Within PBEsol, LiGeP in P3m1 is found to have a low-frequency dielectric constant of 23.5.
Within r2SCAN, Ba2CN2Br2 in C2/m (-1.5% biaxial strain in the (001) plane, other dimensions held) is found to have a low-frequency dielectric constant of 7.3.
Sr₄CaS₅ in I4/mmm was studied in r2SCAN, where its low-frequency dielectric constant equals 11.3.
Sc2S3 in P21/m was studied in r2SCAN, where its low-frequency dielectric constant equals 16.2.
Within r2SCAN+D3(BJ)-ATM, Na2ThCl6 in P-31m is found to have a low-frequency dielectric constant of 4.8.
MgCdZn2Se4 in P-42m was studied in r2SCAN, where its low-frequency dielectric constant equals 8.9.
Ca₂CdTe₃ in P3̄m1 (in the unit cell of Ca₂MgTe₃) was studied in r2SCAN+D4, where its low-frequency dielectric constant equals 16.6.
SrV₂O₆ in C2/m ((010) biaxial strain, ε∥ = +2.4%, ε⊥ = 0) was studied in PBEsol, where its low-frequency dielectric constant equals 20.8.
Within r2SCAN, CuAgGe₂N₂O₂ in Pm is found to have a low-frequency dielectric constant of 8.3.
Cs₂HgClBr₃ in Immm (biaxial ε∥ = -1%, (100) plane) was studied in r2SCAN, where its low-frequency dielectric constant equals 10.3.
Within r2SCAN, Ba₂LaNbO₆ in R3̄ is found to have a low-frequency dielectric constant of 60.1. As measured, BaLa0.5Nb0.5O3 (alloy) has a static permittivity of 45 (ceramic, microwave frequency).
Within PBEsol, Cs₂TeBr₃Cl₃ in Cm (remark: doubtful: it relaxed to a cell whose proportions differ from the given one's by over 8%) is found to have a low-frequency dielectric constant of 8.5.